Relaxed structures from a DFT study of these cases:
- an O vacancy with Mg in place of Hf beside it near the interface of amorphous HfO2 on amorphous SiO2
- an O vacancy near the interface of amorphous HfO2 on amorphous SiO2

They can include metastable forms and reference structures, such as a clean host or a free molecule. Learned potentials proposed many of the starting structures, and made any amorphous part.

A periodic cell (Hf39MgO149Si35, charge -1, net moment 1 μB), relaxed in r2SCAN:
224
Lattice="11 0 0 0 11 0 0 0 24.3671" pbc="T T T"
O 7.024 3.678 0.049
Si 7.982 2.36 0.172
Hf 8.042 7.333 0.173
Hf 3.326 10.772 0.209
O 1.224 3.257 0.563
O 0.795 8.76 0.591
O 7.001 1.249 0.899
Hf 4.318 7.606 0.906
O 9.296 2.783 1.061
O 1.651 0.291 1.224
Hf 10.587 4.598 1.164
O 6.237 7.997 1.206
O 9.029 8.703 1.403
Hf 10.825 10.446 1.434
O 8.723 5.816 1.503
Hf 7.255 10.067 1.479
O 3.99 0.89 1.85
O 3.455 9.289 1.877
O 8.973 0.133 1.99
Hf 2.237 2.099 2.071
O 0.66 5.841 2.28
O 4.149 3.379 2.497
O 3.441 6.702 2.471
Hf 5.645 1.948 2.654
O 0.129 1.317 2.857
O 5.836 10.769 2.915
O 7.368 2.996 2.967
O 0.201 9.138 3.014
Hf 9.218 1.861 3.126
O 9.819 4.093 3.221
Hf 1.632 7.633 3.241
Hf 7.904 4.954 3.266
O 7.523 9.099 3.293
O 1.478 3.408 3.403
Hf 9.332 8.269 3.41
Hf 3.75 10.447 3.516
O 5.984 5.493 3.635
Hf 4.023 5.085 3.68
O 2.518 0.966 3.888
Hf 0.393 4.965 4.33
O 8.363 6.664 4.343
O 8.171 0.568 4.378
O 10.928 7.095 4.389
O 2.773 8.745 4.473
O 5.304 1.642 4.561
O 2.197 5.96 4.59
Hf 6.677 10.062 4.86
Hf 1.104 1.918 4.994
O 10.008 2.271 5.145
O 3.867 3.849 5.286
O 9.249 9.08 5.299
O 4.687 10.167 5.26
O 7.689 4.423 5.416
O 6.144 8.14 5.47
O 4.482 6.259 5.585
O 0.273 0.079 5.66
O 1.275 3.838 5.81
Hf 6.554 6.187 5.763
O 10.19 5.295 6
Hf 9.197 0.273 6.1
Hf 9.825 7.289 6.217
Hf 4.143 8.345 6.195
Hf 4.436 2.143 6.289
O 2.407 1.601 6.571
Hf 9.142 3.586 6.596
Hf 2.76 5.116 6.581
O 7.279 10.64 6.687
O 8.058 6.824 7.076
O 0.473 8.006 7.106
O 8.433 1.796 7.18
Hf 0.825 10.056 7.252
O 5.939 2.911 7.383
O 2.768 9.652 7.415
O 3.213 6.94 7.51
O 4.88 0.602 7.616
O 9.753 10.188 7.792
O 10.935 3.098 7.936
O 3.445 3.627 7.904
O 1.267 5.476 8.012
O 5.882 5.75 8.017
O 5.091 8.687 7.953
Hf 6.798 1.038 8.248
O 8.787 4.336 8.397
O 0.651 0.599 8.492
Hf 1.796 2.296 8.459
Hf 1.669 7.383 8.771
Hf 7.814 6.053 8.983
Hf 4.08 10.322 9.009
Hf 5.217 3.956 9.111
Hf 10.778 4.625 9.235
O 9.814 6.54 9.249
O 2.988 1.036 9.433
Hf 4.883 7.262 9.394
O 0.491 8.977 9.568
O 6.144 10.475 9.608
O 8.494 1.146 9.717
O 3.196 8.34 9.703
Hf 10.084 10.896 9.708
O 6.14 2.292 9.791
O 6.938 7.622 9.815
O 3.93 5.546 10.053
O 1.313 3.52 10.229
O 6.881 4.676 10.231
O 1.103 6.247 10.488
O 9.093 9.316 10.655
Hf 7.825 2.887 10.821
O 9.73 3.784 10.845
Hf 10.431 7.725 10.859
O 0.318 0.836 11.033
Hf 7.069 9.377 10.985
Mg 2.309 0.673 11.238
O 3.756 10.427 11.203
O 5.148 8.283 11.312
Hf 2.5 4.889 11.45
O 9.007 6.683 11.917
Hf 10.971 2.572 12.019
Si 4.17 9.246 12.192
O 7.382 10.857 12.248
O 9.111 1.797 12.362
O 2.262 2.251 12.395
O 6.802 2.471 12.489
O 0.37 7.994 12.545
O 0.821 4.38 12.931
Si 7.712 1.231 13.004
O 3.438 5.788 13.004
O 7.247 8.232 12.973
O 2.954 8.635 13.083
Si 8.399 7.112 13.323
O 5.195 9.789 13.373
O 1.988 10.951 13.507
Si 1.847 1.566 13.818
O 0.294 1.92 13.936
Si 0.055 7.72 14.091
Si 6.149 8.725 14.119
O 7.69 5.954 14.203
Si 2.241 9.526 14.246
O 9.576 4.224 14.29
Si 4.281 6.074 14.347
O 9.451 7.89 14.292
Si 0.169 4.666 14.408
O 5.304 7.373 14.386
O 7.679 0.98 14.6
O 5.061 4.672 14.645
O 0.416 6.249 14.637
O 0.92 8.841 14.873
O 2.831 1.951 15.009
Si 8.364 4.849 15.182
O 7.061 9.446 15.261
O 3.221 9.752 15.498
O 3.442 6.361 15.738
Si 7.776 10.86 15.744
O 7.205 3.898 15.819
O 0.674 3.973 15.786
Si 5.584 3.969 16.005
O 4.955 2.503 16.324
O 9.32 10.845 16.282
O 9.146 5.531 16.42
Si 3.408 2.054 16.506
O 0.358 1.495 16.868
O 6.967 0.314 17.062
Si 0.882 3.044 17.086
Si 3.36 10.099 17.057
Si 4.152 6.247 17.197
O 3.147 0.674 17.292
O 2.487 3.099 17.334
O 5.011 4.864 17.25
Si 10.075 0.679 17.462
O 5.277 7.377 17.478
O 4.872 9.864 17.453
Si 8.934 5.762 17.994
O 2.438 9.142 17.965
Si 6.196 10.398 18.127
O 9.172 1.833 18.197
O 7.605 6.582 18.212
O 3.035 6.525 18.34
O 0.137 3.545 18.446
O 10.197 6.587 18.544
Si 6.42 7.541 18.606
O 6.993 9.054 18.561
O 10.453 10.635 18.648
O 8.692 4.366 18.763
Si 9.676 3.13 19.042
Si 2.599 7.937 19.043
O 5.918 0.272 19.442
O 1.201 7.717 19.758
Si 10.674 7.278 19.916
O 5.903 7.117 20.084
Si 9.879 10.238 20.119
O 3.668 8.405 20.182
O 9.836 8.628 20.246
O 8.385 10.801 20.343
Si 6.969 0.51 20.637
O 9.642 2.86 20.652
O 7.158 2.096 20.784
O 10.504 6.193 21.111
Si 4.713 7.554 21.095
O 10.837 10.916 21.229
Si 8.327 2.844 21.613
O 3.902 6.281 21.673
O 7.791 4.32 21.98
O 6.317 10.924 21.98
O 5.391 8.472 22.26
O 0.967 1.88 22.603
O 5.187 4.238 22.644
Si 0.395 0.346 22.676
Si 10.665 6.575 22.686
O 1.028 7.511 22.66
O 2.578 4.119 22.759
Si 3.858 5.15 22.856
O 8.521 2.036 23.02
Si 6.141 9.708 23.003
O 1.699 10.291 22.95
Si 6.678 4.629 23.133
O 9.412 7.435 23.157
Si 1.977 2.8 23.502
O 6.775 6.157 23.55
Si 1.573 8.701 23.575
O 10.771 5.314 23.702
O 7.511 9.322 23.77
O 10.424 0.06 23.901
O 3.176 8.636 23.85
O 3.131 1.79 24.032
O 3.914 5.936 24.257
O 5.279 10.26 24.277

A periodic cell (Hf39MgO149Si35, charge -2), relaxed in r2SCAN:
224
Lattice="11 0 0 0 11 0 0 0 24.3671" pbc="T T T"
O 6.939 3.596 0.062
Si 7.942 2.312 0.166
Hf 7.916 7.33 0.199
Hf 3.189 10.694 0.264
O 0.696 8.578 0.544
O 1.028 3.284 0.568
O 6.992 1.182 0.907
Hf 4.247 7.537 0.912
O 9.243 2.763 1.044
Hf 10.421 4.661 1.185
O 6.156 8.052 1.242
O 1.44 0.183 1.336
Hf 10.692 10.183 1.329
O 8.551 5.75 1.412
O 8.949 8.648 1.493
Hf 7.292 10.086 1.573
O 3.893 0.81 1.842
O 3.469 9.28 1.835
O 9.041 0.157 2.036
Hf 2.134 2.082 2.038
O 4.038 3.219 2.288
O 0.425 5.96 2.338
O 3.248 6.698 2.406
Hf 5.603 1.928 2.611
O 5.817 10.811 2.928
O 0.19 1.689 3.033
O 7.333 2.946 2.966
O 0.11 9.068 3.043
O 5.66 5.325 3.122
Hf 9.223 1.946 3.155
O 9.704 4.141 3.203
Hf 7.592 4.997 3.174
O 1.703 3.671 3.311
Hf 1.566 7.613 3.294
Hf 3.696 4.863 3.431
O 7.56 9.239 3.421
Hf 3.694 10.48 3.515
Hf 9.275 8.267 3.686
O 2.541 1.071 3.922
O 8.115 6.66 4.211
Hf 0.248 5.015 4.358
O 2.764 8.822 4.39
O 8.23 0.632 4.467
O 2.138 5.999 4.517
O 5.34 1.728 4.564
O 10.902 7.106 4.648
Hf 6.653 10.186 4.938
Hf 1.095 2.082 4.982
O 9.912 2.435 5.244
O 3.861 3.951 5.197
O 4.644 10.275 5.272
O 7.299 4.521 5.354
O 6.163 8.263 5.466
O 9.277 9.055 5.538
O 0.295 0.252 5.586
O 1.23 3.922 5.776
O 4.533 6.354 5.804
O 9.926 5.205 5.936
Hf 6.589 6.383 5.99
Hf 4.093 8.374 6.117
Hf 9.278 0.353 6.17
Hf 4.429 2.29 6.261
Hf 8.733 3.687 6.473
Hf 2.77 5.413 6.506
O 2.383 1.542 6.626
Hf 10.116 7.256 6.607
O 7.376 10.636 6.781
O 8.423 1.848 7.243
O 8.15 6.891 7.177
O 0.407 8.678 7.196
Hf 1.232 10.676 7.256
O 5.997 2.91 7.411
O 2.822 9.481 7.39
O 0.86 6.006 7.467
O 4.74 0.736 7.742
O 3.557 3.717 7.753
O 10.384 0.045 7.997
O 4.995 8.586 7.974
O 6.045 5.72 8.131
Hf 6.781 1.022 8.27
O 0.536 3.071 8.281
O 3.378 6.28 8.297
Hf 1.879 7.699 8.331
O 9 4.333 8.402
Hf 2.353 2.433 8.777
O 2.182 0.427 8.985
O 9.889 6.766 9.011
Hf 4.072 10.231 9.013
Hf 0.015 4.768 9.072
Hf 5.266 3.894 9.217
Hf 7.882 6.102 9.158
Hf 4.785 7.173 9.512
O 6.152 10.433 9.481
O 8.505 0.996 9.707
O 6.372 2.293 9.833
O 6.843 7.615 9.841
O 3.168 8.435 9.778
O 0.477 9.168 9.842
Hf 10.155 10.811 9.959
O 3.889 2.65 10.076
O 1.145 6.371 10.067
O 7.036 4.603 10.256
Hf 8.21 2.898 10.516
O 1.627 3.877 10.463
O 4.125 5.484 10.617
Hf 10.568 7.673 10.721
O 9.071 9.234 10.7
O 10.039 3.884 10.778
Hf 7.045 9.4 10.916
O 10.969 1.101 11.14
O 4.032 10.774 11.162
O 5.093 8.453 11.335
O 8.855 6.553 11.418
Hf 2.327 5.613 11.63
Mg 4.15 1.67 11.742
Hf 0.481 2.857 11.818
Si 4.205 9.527 12.179
O 7.239 10.891 12.169
O 8.068 2.378 12.357
O 0.784 7.098 12.361
O 2.325 1.904 12.484
O 7.253 8.136 12.82
Si 8.39 6.942 12.908
O 2.787 9.153 12.866
Si 7.03 1.273 13.01
O 5.549 1.815 12.994
O 1.106 4.49 13.019
O 3.354 6.29 13.239
O 5.199 9.743 13.491
O 9.654 7.671 13.621
Si 1.735 1.526 13.944
O 7.796 5.784 13.853
Si 0.207 7.236 13.891
O 0.373 2.447 13.96
Si 6.272 8.68 14.065
O 1.32 10.978 14.072
Si 2.038 9.548 14.247
O 7.605 0.958 14.522
O 9.605 4.07 14.499
Si 0.254 4.27 14.527
Si 4.308 6.225 14.509
O 5.504 7.351 14.547
O 4.916 4.711 14.647
O 0.911 8.478 14.619
O 0.309 5.936 14.79
O 2.796 1.911 15.072
Si 8.344 4.874 15.09
O 7.308 9.371 15.107
O 3.083 9.598 15.465
Si 7.88 10.835 15.611
O 7.153 3.934 15.681
Si 5.55 3.934 15.928
O 3.55 6.492 15.939
O 0.752 3.888 16.046
O 9.443 10.885 16.106
O 5.014 2.431 16.23
O 8.789 5.848 16.321
Si 3.505 1.932 16.517
O 0.502 1.366 16.909
O 7.117 0.136 17.002
Si 3.473 9.93 16.98
O 3.359 0.509 17.249
O 5.031 9.638 17.177
Si 1.03 2.888 17.266
O 5.008 4.729 17.256
Si 10.155 0.587 17.39
Si 4.26 6.165 17.357
O 2.637 2.909 17.479
O 5.477 7.167 17.675
Si 8.966 5.76 17.921
O 2.616 9.034 18.01
Si 6.268 10.226 17.999
O 9.257 1.715 18.157
O 8.882 4.231 18.399
O 10.31 6.504 18.422
O 3.166 6.435 18.523
O 10.473 10.482 18.538
O 7.056 8.945 18.611
O 0.298 3.291 18.663
O 7.778 6.458 18.715
Si 6.541 7.429 18.843
Si 9.728 3.019 19.004
Si 2.659 7.866 19.135
O 5.91 0.165 19.261
O 1.203 7.663 19.737
Si 10.67 7.207 19.838
Si 9.877 10.16 20.018
O 9.81 8.552 20.147
O 8.409 10.795 20.199
O 5.916 7.119 20.298
O 3.647 8.368 20.331
Si 6.938 0.387 20.49
O 9.475 2.862 20.602
O 7.037 1.969 20.762
O 10.393 6.16 21.052
O 10.826 10.837 21.147
Si 4.667 7.492 21.253
Si 8.177 2.776 21.581
O 3.822 6.199 21.734
O 6.319 10.65 21.759
O 7.612 4.239 21.96
O 5.317 8.34 22.48
Si 0.298 0.252 22.637
O 0.819 1.807 22.618
Si 10.504 6.574 22.636
O 0.88 7.502 22.562
O 5.066 4.144 22.707
O 2.447 4.042 22.767
Si 3.737 5.056 22.907
O 8.434 1.991 22.994
Si 6.05 9.702 23.008
O 1.612 10.221 22.966
O 9.245 7.439 23.11
Si 6.56 4.562 23.17
Si 1.776 2.771 23.542
Si 1.492 8.607 23.533
O 6.665 6.089 23.602
O 10.632 5.346 23.686
O 10.291 10.886 23.812
O 3.073 8.528 23.86
O 7.391 9.395 23.869
O 5.065 10.449 24.034
O 2.88 1.768 24.179
O 3.794 5.834 24.307

A periodic cell (Hf39MgO149Si35, charge +1, net moment 1 μB), relaxed in HSE06:
224
Lattice="11 0 0 0 11 0 0 0 24.3671" pbc="T T T"
O 7.02 3.669 0.079
Hf 8.032 7.348 0.133
Si 7.997 2.371 0.186
Hf 3.282 10.741 0.253
O 0.76 8.689 0.47
O 1.187 3.268 0.568
O 7.038 1.248 0.937
Hf 4.327 7.588 0.911
O 9.305 2.809 1.081
Hf 10.608 4.641 1.146
O 6.239 8.011 1.218
O 1.582 0.246 1.285
Hf 10.793 10.299 1.266
O 9.042 8.714 1.384
O 8.725 5.84 1.498
Hf 7.275 10.069 1.483
O 3.966 0.86 1.888
O 3.395 9.251 1.92
O 9.06 0.137 1.966
Hf 2.215 2.09 2.069
O 0.67 5.874 2.297
O 4.218 3.365 2.491
O 3.462 6.681 2.495
Hf 5.671 1.931 2.639
O 0.229 9.094 2.946
O 5.837 10.745 2.914
O 0.217 1.539 2.976
O 7.388 2.999 2.982
Hf 9.261 1.883 3.085
O 9.838 4.131 3.223
Hf 7.912 4.959 3.21
Hf 1.685 7.641 3.257
O 7.559 9.11 3.292
O 1.642 3.523 3.415
Hf 9.362 8.266 3.394
Hf 3.746 10.449 3.531
Hf 4.004 5.034 3.665
O 5.984 5.474 3.662
O 2.569 1.005 3.948
O 8.191 0.583 4.341
Hf 0.416 4.993 4.316
O 8.363 6.657 4.326
O 10.943 7.104 4.403
O 2.773 8.753 4.542
O 5.342 1.607 4.561
O 2.215 5.979 4.628
Hf 6.702 10.076 4.838
Hf 1.117 1.987 4.969
O 9.992 2.329 5.181
O 3.899 3.845 5.326
O 9.277 9.082 5.284
O 4.705 10.146 5.264
O 7.676 4.421 5.435
O 6.17 8.162 5.509
O 0.279 0.174 5.629
O 4.486 6.286 5.597
Hf 6.562 6.2 5.694
O 1.281 3.856 5.831
O 10.208 5.297 6.017
Hf 9.205 0.361 6.062
Hf 4.434 2.087 6.246
Hf 9.849 7.307 6.189
Hf 4.178 8.338 6.209
O 2.418 1.557 6.63
Hf 9.108 3.631 6.556
Hf 2.781 5.125 6.578
O 7.321 10.657 6.678
O 8.091 6.78 7.055
O 0.471 8.111 7.07
O 8.413 1.844 7.169
Hf 0.859 10.157 7.195
O 5.944 2.838 7.369
O 2.744 9.522 7.522
O 4.876 0.534 7.589
O 3.325 6.883 7.628
O 9.867 10.344 7.74
O 3.465 3.661 7.92
O 1.263 5.586 8.002
O 5.911 5.696 7.998
O 5.087 8.686 8.021
O 0.106 3.054 8.093
Hf 6.793 0.978 8.223
Hf 1.937 2.226 8.528
O 8.869 4.253 8.493
O 0.938 0.465 8.7
Hf 1.673 7.513 8.692
Hf 5.293 3.949 8.986
Hf 7.867 6.073 8.952
Hf 4.075 10.314 9.034
Hf 10.896 4.644 9.231
O 9.851 6.521 9.264
Hf 4.852 7.215 9.384
O 8.49 1.129 9.632
O 3.384 1.319 9.562
O 0.437 8.981 9.601
O 6.13 10.465 9.621
Hf 10.14 10.834 9.723
O 6.133 2.312 9.841
O 6.904 7.586 9.771
O 3.19 8.276 9.802
O 6.946 4.662 10.141
O 4.028 5.314 10.186
O 1.536 3.649 10.345
Hf 8.061 2.96 10.491
O 1.134 6.362 10.477
O 9.064 9.288 10.622
O 9.928 3.725 10.895
Hf 10.418 7.724 10.886
Hf 7.055 9.308 10.973
O 10.874 0.958 11.13
O 3.838 10.443 11.2
O 5.146 8.236 11.31
Mg 3.936 1.347 11.423
Hf 2.421 5.239 11.518
Hf 0.373 2.642 11.911
O 8.951 6.69 11.861
Si 4.162 9.217 12.174
O 7.411 10.864 12.156
O 2.43 2.101 12.368
O 7.731 2.491 12.378
O 0.386 7.828 12.572
O 5.454 1.582 12.794
Si 7.08 1.16 12.995
O 0.984 4.471 12.992
O 3.469 5.915 13.047
O 7.258 8.234 12.972
O 2.938 8.646 13.055
Si 8.391 7.08 13.301
O 5.211 9.768 13.343
Si 1.93 1.513 13.827
O 0.387 1.953 13.785
O 2.103 10.927 13.84
O 7.704 5.886 14.132
Si 0.059 7.666 14.133
Si 6.158 8.709 14.126
O 9.652 4.226 14.307
O 9.451 7.835 14.268
Si 2.306 9.428 14.344
Si 4.325 6.078 14.403
O 5.349 7.357 14.402
Si 0.234 4.656 14.476
O 7.395 0.954 14.553
O 5.071 4.651 14.631
O 0.438 6.232 14.742
O 2.847 2.172 14.948
O 0.922 8.801 14.877
Si 8.388 4.823 15.154
O 7.037 9.437 15.266
O 3.344 9.4 15.573
Si 7.655 10.893 15.737
O 0.722 3.932 15.829
O 7.225 3.851 15.751
O 3.498 6.341 15.783
Si 5.613 3.946 15.996
O 9.205 10.974 16.21
O 4.969 2.489 16.313
Si 3.42 2.042 16.447
O 9.072 5.564 16.406
O 0.315 1.478 16.843
O 6.827 0.306 17.046
O 3.124 0.57 17.005
Si 0.904 2.988 17.127
Si 3.355 9.989 17.074
O 5.079 4.847 17.245
Si 4.241 6.245 17.229
Si 10.013 0.696 17.432
O 2.503 2.98 17.393
O 5.394 7.354 17.447
O 4.789 9.823 17.706
Si 8.953 5.759 17.995
O 2.369 9.13 18.013
O 9.156 1.834 18.227
Si 6.173 10.399 18.192
O 3.147 6.55 18.375
O 7.681 6.609 18.355
O 0.167 3.491 18.481
O 10.255 6.547 18.501
Si 6.471 7.568 18.632
O 7.038 9.083 18.559
O 10.365 10.594 18.565
O 8.725 4.353 18.737
Si 9.692 3.122 19.061
Si 2.609 7.924 19.078
O 5.974 0.295 19.494
O 1.228 7.61 19.773
Si 10.686 7.24 19.885
O 5.887 7.179 20.089
Si 9.899 10.216 20.076
O 3.629 8.418 20.248
O 9.88 8.611 20.204
O 8.43 10.786 20.422
Si 7.018 0.511 20.688
O 9.66 2.882 20.674
O 7.194 2.095 20.83
O 10.457 6.177 21.092
Si 4.705 7.57 21.115
O 10.935 10.903 21.122
Si 8.355 2.858 21.639
O 3.933 6.274 21.699
O 7.806 4.323 22.02
O 6.331 10.936 22.019
O 5.385 8.475 22.294
Si 0.446 0.329 22.584
O 1.013 1.863 22.582
Si 10.661 6.585 22.647
O 1.041 7.496 22.572
O 5.194 4.219 22.669
O 2.598 4.103 22.793
Si 3.874 5.14 22.87
O 1.744 10.277 22.923
Si 6.114 9.724 23.024
O 8.552 2.054 23.052
O 9.42 7.452 23.145
Si 6.679 4.614 23.153
Si 1.964 2.799 23.521
Si 1.597 8.669 23.489
O 6.77 6.14 23.581
O 10.782 5.353 23.699
O 10.446 0.016 23.781
O 7.486 9.337 23.8
O 3.172 8.616 23.875
O 3.067 1.79 24.157
O 3.928 5.924 24.275
O 5.24 10.271 24.292

A periodic cell (Hf39MgO149Si35), relaxed in HSE06:
224
Lattice="11 0 0 0 11 0 0 0 24.3671" pbc="T T T"
O 7.003 3.598 0.135
Hf 8.003 7.339 0.116
Si 7.994 2.295 0.196
Hf 3.199 10.701 0.34
O 0.704 8.58 0.454
O 1.099 3.243 0.562
Hf 4.293 7.572 0.946
O 7.052 1.147 0.951
O 9.309 2.752 1.063
Hf 10.577 4.676 1.115
Hf 10.75 10.173 1.232
O 8.694 5.717 1.296
O 6.211 8.044 1.276
O 1.459 0.228 1.367
O 8.989 8.642 1.471
Hf 7.306 10.017 1.574
O 3.912 0.794 1.94
O 9.146 0.137 2.034
O 3.34 9.236 1.991
Hf 2.227 2.145 2.088
O 0.512 5.998 2.318
O 4.28 3.235 2.368
O 3.376 6.69 2.487
Hf 5.69 1.837 2.654
O 7.411 2.883 2.945
O 5.79 10.692 2.943
Hf 7.784 4.89 2.974
O 0.209 9.072 2.994
O 0.34 1.827 3.122
Hf 9.313 1.899 3.123
O 1.94 3.887 3.128
O 9.794 4.144 3.176
Hf 1.679 7.654 3.33
O 5.872 5.437 3.395
O 7.638 9.24 3.442
Hf 3.815 4.884 3.475
Hf 9.381 8.269 3.594
Hf 3.695 10.454 3.62
O 2.608 1.105 4.019
O 8.21 6.623 3.999
Hf 0.366 5.027 4.274
O 8.261 0.6 4.416
O 5.443 1.559 4.632
O 2.202 6.016 4.617
O 10.944 7.1 4.585
O 2.786 8.77 4.626
Hf 6.655 10.233 4.908
Hf 1.1 1.929 5.109
O 9.98 2.337 5.218
O 3.96 3.86 5.226
O 7.491 4.411 5.202
Hf 6.583 6.299 5.364
O 4.633 10.23 5.398
O 6.136 8.282 5.464
O 9.289 8.922 5.531
O 4.533 6.35 5.618
O 0.324 0.14 5.688
O 1.337 3.845 5.655
O 10.093 5.221 5.926
Hf 9.272 0.332 6.162
Hf 4.456 2.167 6.287
Hf 4.224 8.33 6.269
Hf 8.87 3.681 6.384
Hf 2.832 5.192 6.484
Hf 9.971 7.239 6.533
O 7.374 10.662 6.736
O 2.438 1.435 6.755
O 7.95 6.63 6.895
O 0.552 8.421 7.107
O 8.468 1.864 7.176
O 5.96 2.836 7.432
Hf 1.099 10.425 7.395
O 1.091 5.802 7.603
O 3.354 6.854 7.69
O 4.831 0.637 7.804
O 3.482 3.721 7.75
O 2.826 9.436 7.859
O 10.14 10.646 7.915
O 0.371 3.049 8.029
O 5.097 8.588 8.139
Hf 6.931 1.061 8.289
O 8.926 4.333 8.3
O 5.776 5.64 8.273
Hf 1.662 7.538 8.621
Hf 2.141 2.389 8.725
O 9.741 6.822 8.812
Hf 7.732 6.004 8.904
Hf 10.879 4.67 8.984
O 1.312 0.56 9.085
Hf 4.41 10.238 9.083
Hf 5.213 3.772 9.259
Hf 4.824 7.022 9.506
O 6.407 10.415 9.47
O 8.649 1.101 9.641
O 0.534 9.012 9.725
O 6.364 2.194 9.888
O 3.792 2.406 9.909
O 6.858 7.49 9.892
Hf 10.321 10.918 9.945
O 0.799 6.23 10.097
O 1.534 3.798 10.249
O 7.047 4.534 10.166
O 2.934 7.461 10.265
O 4.123 5.228 10.42
Hf 8.181 2.869 10.624
O 9.978 3.865 10.72
Hf 10.403 7.637 10.723
O 9.182 9.336 10.706
O 5.01 8.621 11.044
Hf 7.174 9.34 10.952
O 3.908 10.781 11.067
O 10.743 1.162 11.369
Hf 2.374 5.817 11.499
O 8.855 6.574 11.523
Mg 4.059 1.668 11.688
Hf 0.485 2.93 11.791
Si 4.158 9.549 12.107
O 7.236 10.87 12.142
O 0.689 7.257 12.323
O 2.282 1.944 12.428
O 7.927 2.395 12.446
O 7.214 8.127 12.822
O 2.768 9.2 12.838
O 5.432 1.681 12.948
O 1.072 4.598 12.888
Si 6.935 1.224 13.023
Si 8.369 6.943 13.004
O 3.439 6.285 13.12
O 5.195 9.697 13.361
O 9.593 7.685 13.751
Si 1.736 1.598 13.919
O 0.413 2.561 13.933
O 7.719 5.798 13.906
Si 0.18 7.317 13.887
O 1.345 0.048 14.056
Si 6.237 8.686 14.068
Si 2.036 9.609 14.238
O 9.615 4.159 14.386
O 7.479 0.928 14.535
Si 0.267 4.345 14.464
Si 4.309 6.208 14.466
O 5.464 7.368 14.534
O 4.935 4.711 14.612
O 0.893 8.559 14.602
O 0.385 5.997 14.735
O 2.809 1.995 15.02
Si 8.344 4.854 15.083
O 7.235 9.389 15.12
O 3.102 9.627 15.437
Si 7.822 10.848 15.643
O 7.157 3.91 15.67
Si 5.553 3.95 15.917
O 3.512 6.466 15.866
O 0.7 3.947 16.008
O 9.389 10.937 16.099
O 4.986 2.466 16.241
O 8.839 5.777 16.319
Si 3.466 1.988 16.492
O 0.438 1.424 16.89
O 7.099 0.159 17.048
Si 3.443 9.984 16.966
O 3.275 0.561 17.2
Si 0.977 2.947 17.228
O 5.019 4.787 17.217
O 4.995 9.736 17.216
Si 4.215 6.191 17.304
Si 10.103 0.635 17.388
O 2.585 2.964 17.435
O 5.383 7.242 17.651
Si 8.937 5.76 17.922
O 2.601 9.068 17.985
Si 6.239 10.27 18.052
O 9.222 1.758 18.18
O 10.257 6.54 18.419
O 8.836 4.269 18.5
O 3.105 6.448 18.453
O 10.397 10.519 18.532
O 0.264 3.348 18.634
O 7.701 6.481 18.598
O 7.01 8.969 18.626
Si 6.485 7.454 18.795
Si 9.716 3.05 19.026
Si 2.641 7.88 19.086
O 5.912 0.179 19.343
O 1.186 7.708 19.686
Si 10.666 7.24 19.811
Si 9.865 10.181 20.028
O 9.813 8.575 20.166
O 5.91 7.113 20.266
O 3.628 8.335 20.306
O 8.396 10.78 20.318
Si 6.932 0.408 20.572
O 9.511 2.855 20.634
O 7.061 1.992 20.809
O 10.458 6.174 21.026
O 10.879 10.853 21.113
Si 4.673 7.495 21.22
Si 8.22 2.774 21.61
O 3.876 6.2 21.77
O 6.273 10.757 21.882
O 7.683 4.237 22.027
O 5.316 8.373 22.44
O 1.008 7.5 22.509
Si 0.385 0.267 22.58
O 0.957 1.801 22.592
Si 10.637 6.571 22.59
O 2.544 4.044 22.829
O 5.131 4.147 22.778
Si 3.815 5.077 22.948
O 1.691 10.234 22.948
O 8.462 1.984 23.03
Si 6.048 9.696 23.043
O 9.376 7.413 23.109
Si 6.626 4.551 23.219
Si 1.881 2.748 23.547
Si 1.561 8.623 23.485
O 10.805 5.352 23.646
O 6.722 6.083 23.64
O 7.425 9.348 23.846
O 10.375 10.93 23.763
O 3.115 8.574 23.933
O 2.974 1.757 24.234
O 5.122 10.322 24.22
O 3.876 5.878 24.346
